When hcp Mg (P6$_3$/mmc, hexagonal) is calculated with PBEsol + Boltzmann transport, the phonon-limited resistivity at 673 K (along a) is 9.39 μΩ cm, the phonon-limited resistivity at 673 K (along c) is 7.94 μΩ cm and the phonon-limited resistivity at 673 K (averaged over directions) is 8.85 μΩ cm.
When PtLu (Pnma, orthorhombic) (r2SCAN-optimized geometry with lattice parameters b < c < a) is calculated with r²SCAN with spin–orbit coupling, the ballistic conductance per area (across the (111) plane) is 0.458 ×10¹⁵ S/m².
We ran RPBE ΔSCF on r²SCAN+rVV10 geometries on a surface Ru atom (bonded to 6 Al and 4 Ru, and to 2 Cl of the adsorbate; 0.1 Å above the adsorbate-free surface's top heavy atom) beside reacted Si2Cl6 (split into Cl3Si2 (on Ru) and 3 × Cl (on Al and Ru)) on bare RuAl(110) (coverage 1.00 per nm²) (remark: its lab check passed, but had no case like this; other products may be lower) and found that its core-level Ru 3d5/2 binding-energy shift (relative to the substrate's own line) is 0.29 eV.
When the gas-phase reaction AlH2(NEt2) → AlH2 + NEt2 is calculated with r²SCAN-D4//PBE0-D3(BJ) (remark: not checked against measurements), the bond dissociation enthalpy at 298 K is 363.4 kJ/mol.
We ran r2SCAN on a Ga atom (neighbours O at 1.81, 1.82 and 1.90 Å; nearest metal Zn at 2.72 Å; 1.73 Å from the defect) with the most spin in its sphere at an O vacancy holding one H (charge 0; as H on metal; the missing O was bonded to 2 Ga and 2 Zn; nearest metals Ga at 1.6 Å, Ga at 1.7 Å, Zn at 2.1 Å, Zn at 2.4 Å and Zn at 2.9 Å) in Ga-Zn-O in the amorphous phase (Ga:Zn at. ratio 1:1) (remark: not checked against measurements; a learned potential made the glass; this method's Ga and In couplings were 30 to 70% too small in two measured radicals; the isotropic part lacks core polarization; this form is never the stable one in HSE06) and found that its isotropic ⁶⁹Ga hyperfine coupling is 817 MHz, its principal ⁶⁹Ga hyperfine value (smallest in size) is 777 MHz, its principal ⁶⁹Ga hyperfine value (middle in size) is 779 MHz and its principal ⁶⁹Ga hyperfine value (largest in size) is 894 MHz.
We ran r²SCAN+rVV10 on a freestanding (100)-oriented rutile SnO$_2$ (P42/mnm) film 6 cation layers thick (2×1 in-plane cell, uptake of 1 NH$_3$ per face per 30 Å²) (remark: not checked against measurements) and found that its surface stress along the cell's 6.40 Å edge (positive if tensile) is 3.48 N/m, its surface stress perpendicular to the cell's 6.40 Å edge (positive if tensile) is -0.31 N/m and its magnitude of the shear surface stress along the cell's 6.40 Å edge is 0.00 N/m.
When fluorine loss from adsorbed SiCl$_3$F (SiCl$_3$F* → SiCl$_3$* + F*) on the Mo/Si-terminated (110) slab of tetragonal MoSi$_2$ is calculated with harmonic transition-state theory on optB88-vdW//rev-vdW-DF2 (remark: the same calculation in rev-vdW-DF2 missed its lab check on barriers; only an estimate, as no saddle converged), the log10 of the forward rate constant in s⁻¹ (200 °C) is 2.8, the log10 of the forward rate constant in s⁻¹ (300 °C) is 4.5, the log10 of the forward rate constant in s⁻¹ (400 °C) is 5.8, the log10 of the backward rate constant in s⁻¹ (300 °C, per site at unit coverages) is 7.6 and the log10 of the reaction probability per collision from the gas (300 °C) is 0.0.
When a Ga-on-Zn antisite adjacent to a N substitutional on O (GaZn–NO) in ZnGaInO$_4$ (P2/m, monoclinic) (Ga and Zn ordered in rows, charge +1, spin 1/2, on the O site with 2 Ga and 2 Zn at a mean 2.03 Å, about Cs symmetry, nucleus: In with 6 O at 2.14 to 2.22 Å, 3.22 Å from the atom with the most spin) is calculated with HSE06, the quadrupole coupling eQVzz/h of ¹¹⁵In is 136 MHz, the field-gradient asymmetry η is 0.45, the net spin on the atom (in its Voronoi cell) is -0.002 electrons, the net s spin on the atom (in its PAW sphere) is -0.001 electrons and the net p spin on the atom (in its PAW sphere) is -0.002 electrons.
When F on O's site in hexagonal La2O3 (P-3m1) (charge 0, spin 1/2, on the O site with 6 La at a mean 2.73 Å, about C3v symmetry, nucleus: La with 7 O at 2.37 to 2.86 Å, with the most spin, mean of 3 alike) is calculated with HSE06 (remark: hardly checked against measurements for such a metal; this charge is never the stable one; the defect's images may have set the spin's place; the orbital term is left out, and may be large; the isotropic part lacks core polarization), the isotropic ¹³⁹La hyperfine coupling a is -4.95 MHz and the axial ¹³⁹La hyperfine coupling b (A∥ = a + 2b) is 5.37 MHz.
When cymene adsorbed on Ru(10-11) (cymene: p-cymene) is calculated with rev-vdW-DF2, the zero-point energy change on adsorption is -0.09 eV, the net Bader charge on the adsorbate is -0.34 e, the work function change on adsorption (one adsorbate per 1.59 nm²) is -0.92 eV and the highest harmonic wavenumber of the adsorbate is 3052 cm-1.
We ran PBEsol on non-polar orthorhombic (Pbcn) HfO2 with Gd on 3.12% of the cation sites and F on 1.56% of the anion sites (stress-free, one quasi-random Hf31GdO63F cell) (remark: not checked against measurements) and found that its shortest edge of the pseudocubic cell is 4.926 Å, its middle edge of the pseudocubic cell is 5.208 Å and its longest edge of the pseudocubic cell is 5.717 Å.
We ran r²SCAN-D4//ωB97X-D3(BJ) on the gas-phase dissociative ionization e⁻ + CoH(CO)2 → Co(CO)2 + H⁺ + 2 e⁻ (remark: not checked against measurements; the double hybrid and the other functionals disagree) and found that its thermochemical threshold energy at 0 K is 15.80 eV.
We ran harmonic transition-state theory on optB88-vdW//rev-vdW-DF2 on the splitting of surface-bound HBr into adsorbed bromine and hydrogen atoms on Mo(111) (remark: the same calculation in rev-vdW-DF2 missed its lab check on barriers; the saddle is mainly another motion than the bond's breaking) and found that its log10 of the forward rate constant in s⁻¹ (200 °C) is 12.5, its log10 of the forward rate constant in s⁻¹ (300 °C) is 12.6, its log10 of the forward rate constant in s⁻¹ (400 °C) is 12.7, its log10 of the backward rate constant in s⁻¹ (300 °C, per site at unit coverages) is -9.1 and its log10 of the reaction probability per collision from the gas (300 °C) is 0.0.
When the 10 non-hydroxyl O atoms (those within 4 Å of the defect) at interstitial H (charge +1; as a hydroxyl; nearest metals Zn at 2.2 Å, Zn at 2.5 Å, In at 2.6 Å, In at 2.8 Å and In at 2.8 Å) in amorphous 1:1:2 indium-gallium-zinc oxide is calculated with r2SCAN (remark: not checked against measurements; a learned potential made the glass; without the cell's charged background, about 0.2 eV higher per unit of positive charge), the mean initial-state O 1s binding-energy shift (relative to the same atoms without the defect) is 0.22 eV.
When the (111) surface plane of Ni$_2$Si (Pnma, orthorhombic) (outer planes as cut: Si/Ni/Ni/Ni at depths of 0.0/0.6/0.7/0.9 Å, axes: 5.0 × 3.7 × 7.0 Å) is calculated with optB88-vdW//rev-vdW-DF2 (remark: not checked against measurements), the work function is 5.08 eV. As measured, Ni2Si (Pnma) has a work function of 4.94 eV.
We ran r²SCAN+rVV10 on Cd-substituted wurtzite ZnO (33.3% cation-site substitution) (stress-free, one Zn$_{32}$Cd$_{16}$O$_{48}$ SQS, homogeneous ferroelectric reversal along the path through the layered-hexagonal nonpolar reference) and found that its volume per cation site (at the transition state) is 24.94 Å³, its c/a ratio (at the transition state) is 1.292 and its calculated band gap (at the transition state) is 0.78 eV.
When a freestanding (001)-oriented HfO$_2$ thin film 6 cation layers thick, cut from the ferroelectric orthorhombic Pca2_1 phase (1×2 slab, polar c axis, 3 added F⁻ at the positive face and as many F on O sites at the negative face per 52 Å² cell) is calculated with HSE06 on r²SCAN+rVV10 geometries (remark: not checked against measurements; it may have no barrier to the lower form; only metastable; the k-mesh can miss a band edge), the ionisation energy (polarization's positive face) is 8.41 eV, the ionisation energy (polarization's negative face) is 8.98 eV, the electron affinity (polarization's positive face) is 2.48 eV, the electron affinity (polarization's negative face) is 3.06 eV and the calculated band gap (counting any surface states) is 5.93 eV.
When Al(CH$_3$CH(CH$_2$)CH$_3$)2(Me-amd)/IrAl(110) (Al/Ir-terminated) (Me-amd: N,N'-dimethylacetamidinate) is calculated with detailed balance with unit sticking on r²SCAN+rVV10//rev-vdW-DF2 (remark: the same calculation in rev-vdW-DF2 missed its lab check on binding energies), the log10 of the desorption rate constant in s⁻¹ (200 °C) is -6.4, the log10 of the desorption rate constant in s⁻¹ (300 °C) is -1.5 and the log10 of the desorption rate constant in s⁻¹ (400 °C) is 1.9.
When the 180° polarization domain wall on (31-40) in wurtzite-structure CdS (kinked IDB*, kink spacing 3½ cells, migrating by kink motion, +3% biaxial strain perpendicular to the polar axis) is calculated with PBEsol (remark: not checked against measurements), the wall energy is 88.2 mJ/m², the barrier for the whole wall to move one step is 35.1 mJ/m² and the change in polarization across the wall is 96.1 μC/cm².
When a N interstitial defect ($\mathrm{N_{i}}$) in bixbyite In$_2$O$_3$ (Ia-3, cubic) (charge +2, C1 symmetry, local vibrational mode: the 3rd highest of 3, mostly of atoms other than the defect's N) is calculated with PBEsol at r²SCAN's lattice (remark: its lab check passed, but had no case like this), the harmonic wavenumber is 740 cm-1.
When the gas-phase dissociative ionization e⁻ + ScH(vinyl)2 → ScH(vinyl) + C2H3⁺ + 2 e⁻ is calculated with r²SCAN-D4//ωB97X-D3(BJ) (remark: not checked against measurements), the thermochemical threshold energy at 0 K is 12.20 eV.
When the (100) surface plane of TiSi$_2$ (Fddd, orthorhombic) (axes: 4.8 × 8.3 × 8.5 Å) is calculated with rev-vdW-DF2 (remark: not checked against measurements), the surface energy is 2.28 J/m².
When gaseous SiH2(NCO) (name: dihydrido(isocyanato)silicon) is calculated with ωB97M-V without VV10//ωB97X-D3(BJ), the dipole moment is 1.88 D.
When AlWB MAB phase (monocrystalline with (011) top facet, current flow along [100], zero surface specularity) is calculated with r²SCAN + a Boltzmann size-effect model (remark: not checked against measurements; its bulk resistivity comes from a calculation that missed its lab check), the square-wire resistivity at 295 K (5 nm wide) is 31.9 μΩ cm, the square-wire resistivity at 295 K (10 nm wide) is 22.0 μΩ cm and the square-wire resistivity at 295 K (20 nm wide) is 16.8 μΩ cm.
When copper in place of an ruthenium atom in amorphous Ru$_{50}$Zr$_{50}$ (mean value over the sites sampled) is calculated with PBEsol on r²SCAN geometries (remark: not checked against measurements; a learned potential made the glass; sites were chosen for an easy hop of the host's atom), the binding energy to a neighbouring Ru vacancy (positive if they attract) is -0.12 eV and the barrier to hop into a neighbouring Ru vacancy is 0.98 eV.
We ran r2SCAN on an O atom (bonded to 2 In and 2 Zn; 2.65 Å from the defect) at an O vacancy (charge 0; the missing O was bonded to 1 In, 2 Ga and 1 Zn; nearest metals Ga at 1.5 Å, In at 1.9 Å, Zn at 2.0 Å, Ga at 2.4 Å and In at 3.2 Å) in amorphous 2:1:3 indium-gallium-zinc oxide (remark: such values missed their lab check; a learned potential made the glass) and found that its quadrupole coupling C_Q of ¹⁷O is 3.37 MHz and its field-gradient asymmetry η is 0.51.
We ran HSE06-D3(BJ)//r²SCAN+rVV10 on a neutral Si atom on Al's site in clean AlN(10-10) (1.23 nm² cell) (remark: r2SCAN+rVV10 missed its lab check) and found that its segregation energy from the sixth atomic layer to the top atomic layer (negative if favourable) is -1.07 eV, its segregation energy from the sixth atomic layer to the second atomic layer (negative if favourable) is -1.29 eV, its segregation energy from the sixth atomic layer to the third atomic layer (negative if favourable) is -0.45 eV and its segregation energy from the sixth atomic layer to the fourth atomic layer (negative if favourable) is -0.47 eV.
We ran TASK on a regular Si-Si bond with added 2 H near the interface of Si4O5N2 on Si(001) (1.0 Å on the silicon side of interface no. 1) (remark: one site in one model; one charge is only metastable; the same calculation in HSE06 missed its lab check) and found that its transition level above valence band of Si (+2/0) is -0.45 eV.
We ran HISS on a Si dangling bond (backed by two O and one Si) near the interface of SiO2 on Si(110) (1.4 Å into the amorphous SiO2 from interface 1) (remark: one site in one model; the same calculation in HSE06 missed its lab check) and found that its effective correlation energy U (charge 0) is 1.14 eV.
We ran HSE06 on N on O's site in amorphous In-Zn oxide (In:Zn = 2:1) (mean over sites) (remark: a learned potential made the glass; not checked against measurements, and a related check on crystals missed) and found that its reaction energy of filling the O vacancy (negative if favourable) (from ½N2, charge +2 when empty and -1 when filled, Fermi level at the conduction band minimum) is 2.17 eV.
When Ni$_4$LuB (P6/mmm, hexagonal) (cell and coordinates from the r²SCAN meta-GGA) is calculated with PBEsol, the ballistic conductance per area (across the (0001) plane) is 0.655 ×10¹⁵ S/m², the ballistic conductance per area (across the (10-10) plane) is 0.369 ×10¹⁵ S/m², the ballistic conductance per area (across the (11-20) plane) is 0.371 ×10¹⁵ S/m² and the ballistic conductance per area (across the (10-11) plane) is 0.508 ×10¹⁵ S/m².
When an inhibitor layer of (dimethylamino)trimethylsilane (bound by SiMe3(NMe2) + H* → SiC3H9* + C2H7N) on OH-terminated amorphous Ta$_2$O$_5$ (4.7 OH nm⁻²) (1.27 nm² periodic slab model) is calculated with optB88-vdW//r²SCAN+rVV10 (remark: r2SCAN+rVV10 missed its lab check on layers' densities and losses; one patch of a glass that a learned potential made; the slab has a lower form), the saturation coverage (until sites run out or further molecules gain over 0.9 eV less than the first) is 3.9 molecules per nm².